amorphous indium gallium oxide with an atomic In:Ga ratio of 3:1, Ga atom (bonded to 5 O at 1.88 to 2.05 Å), defect-free, quenched sample 6 by r2SCAN with semicore states (remark: such values missed their lab check; a learned potential made the glass; the sign means little, as η is near 1) → quadrupole interaction constant C_Q of the ⁷¹Ga nucleus 21.2 MHz